Calculated properties

| formula | space group | case | method | avg. NN distance rNN [Å] | z_max − z_min of the slab's atomic positions [Å] | shortest interatomic contact [Å] |
|---|---|---|---|---|---|---|
| zirconium titanium nitride (ZrTi3N4) | P4/mmm | (110)-oriented surface, slab thickness = 10.8 Å | PBEsol | 2.071 | 8.967 | 1.984 |
| titanium iridium oxide (TiIrO4) | Cmmm | (010)-oriented surface, slab thickness = 6.5 Å | PBEsol | 1.907 | 5.915 | 1.809 |